| Crystal | Symmetry | System | Theory | Remark | Result | measured |
|---|---|---|---|---|---|---|
| tetragonal Ba1 Pd1 Rh1 Sb2 | No. 129 | (100) facet, d<sub>slab</sub> = 9.4 Å | PBEsol | - | electronic density of states near the Fermi level (within about 0.2 eV) 0.685 states/eV per atom | - |
| monoclinic Ag2 Ba1 S2 Si1 Te2 | No. 5 | (100) facet, d<sub>slab</sub> = 14.2 Å | r2SCAN | doubtful: the cells may differ in a second way, such as a distortion that only some of them made, so their differences needn't come from the stated change | ionisation energy 5.31 eV | - |
| Co2Ge | P4/nmm | (001) surface, 11.7 Å film | PBEsol | - | magnetization M 0.66 μB per atom | - |
| orthorhombic Bi2 Ti1 | No. 70 | (010) facet, d<sub>slab</sub> = 10.1 Å | PET-OMat-S (machine-learned potential) | - | surface energy γ 0.58 J/m2 | - |
| tetragonal As1 La1 O1 Ru1 | No. 129 | - | LDA | - | electronic density of states near the Fermi level (within about 0.2 eV) 0.288 states/eV per atom | - |
| tetragonal Ag4 Hf1 Mg5 | No. 123 | (110) facet, d<sub>slab</sub> = 4.5 Å | PBEsol | - | theoretical energy band gap 0.00 eV | - |
| In2BiSe | C2/m | - | HSE12s+SOC | - | V/N 28.0 A^3/atom | - |
| MoW2ZrS6Te2 | Imm2 | - | HSE06+D3(BJ) | doubtful: it includes the strain energy of another functional's geometry | heat of formation -0.87 eV/atom | - |
| rhombohedral O8 Sr3 V2 | No. 166 | substitutional Hf on the vanadium site, site fraction 1/4 | HSE06 | - | theoretical maximum bandgap in the neighbourhood of the Fermi energy 4.180 eV; total magnetization of the cell 1 Bohr magnetons; maximum local spin moment 0.266 Bohr magnetons | undoped O8 Sr3 V2 (rhombohedral, R-3m): optical gap = 3.85 eV (fundamental absorption boundary, optical absorption) |
| rhombohedral Al2 Mg1 Se4 | No. 166 | two-dimensional (2D) nanosheet, number of layers: 2 | HLE17 | - | reciprocal of the direction-averaged inverse hole effective mass 0.757 m0 | - |
| monoclinic Hg1 S1 Te1 Zn1 | No. 8 | - | PET-MAD-S 1.6+D3(BJ) (machine-learned potential) | - | V/N 26.5 A^3/atom | - |
| NiCu2Al | I-4m2 | (100) surface, 5.4 Å film | HSE06 | - | work function Φ 4.45 eV | - |
| tetragonal Fe9 Ni2 Pt1 | No. 123 | substitutional Cu on the Fe site (next to 8 Fe), site fraction 1/18 | SOGGA | doubtful: it includes the strain energy of another functional's geometry | substitution energy E<sub>sub</sub> 0.41 eV | - |
| tetragonal Fe8 Zn1 | No. 139 | (110) facet, d<sub>slab</sub> = 11.9 Å | HSE06 | - | work function Φ 4.60 eV | - |
| Hf3Zr3In | P63/m | Sc substituting for Zr, 1 in 12 | PBEsol | - | substitution energy E<sub>sub</sub> -0.07 eV | - |
| monoclinic Ge1 Lu2 O7 Si1 | No. 8 | substitutional Ga on the Si site, site fraction 1/4 | MN15 | - | theoretical energy of the lowest unoccupied state relative to the highest occupied state 4.319 eV; total magnetization of the cell 1 Bohr magnetons; maximum local spin moment 0.691 Bohr magnetons | - |
| orthorhombic Al7 Cu1 Ni1 Pt3 | No. 38 | - | PBEsol | - | electronic density of states near the Fermi level (within about 0.4 eV) 0.377 states/eV per atom | - |
| trigonal Al3 Cu3 Ir2 | No. 156 | neutral vacant Al site (6-fold site), calculated in a cell of 32 atoms | vdW-DF-C09 | - | electronic density of states near the Fermi level (within about 0.4 eV) 0.353 states/eV per atom | - |
| rhombohedral Ga1 Hf2 N1 | No. 166 | substitutional Zr on the Hf site, site fraction 1/14 | r2SCAN+rVV10+SOC | doubtful: it includes the strain energy of another functional's geometry | substitution energy E<sub>sub</sub> -0.20 eV | - |
| orthorhombic As1 Ge1 Mg1 Sb1 | No. 24 | - | r2SCAN | - | V/N 27.9 A^3/atom | - |
| monoclinic B2 Nb1 Zr1 | No. 5 | substitutional Ga on the B site (9-fold site), site fraction 1/14 | HSE06 | - | substitution energy E<sub>sub</sub> 1.97 eV | - |
| Ga3Al3SbP2As3 | Cm | - | PBEsol | - | V/N 22.8 A^3/atom | - |
| DyCu4Al8 | C2/m | Zn substituting for Cu, 1 in 8 | PBEsol | - | electronic density of states near the Fermi level (within about 0.4 eV) 0.598 states/eV per atom; spin polarization near the Fermi level -54.10 %; total magnetization of the cell 8.924 Bohr magnetons; maximum local spin moment 4.545 Bohr magnetons | - |
| tetragonal Pt1 S4 Y5 | No. 139 | (100) facet, d<sub>slab</sub> = 7.8 Å | HSE06 | doubtful: it includes the strain energy of another functional's geometry | surface energy γ 1.16 J/m2 | - |